DFT results

crystal & system & theory & remark & adsorption-induced dipole moment per cell, positive if its positive end points away from the surface [e Å] & zero-point energy correction to the adsorption energy [eV] & entropy of adsorption in the harmonic approximation at 250 °C and 1 bar [J/(mol K)] \\
\hline
amorphous Si3N4 with 4.3 NH2 and 4.3 NH per nm², carrying the product of N-H* + Ru(EtCp)(dmpd) → N-Ru(EtCp)* + Hdmpd & H2 adsorbed, 1.16 nm² cell & r2SCAN+rVV10 & includes a rearrangement of the surface; one patch of a glass that a learned potential made; the precursor's own reaction is doubtful; the reference surface relaxed to a lower form; the slab has a lower form & 0.22 & 0.15 & -122 \\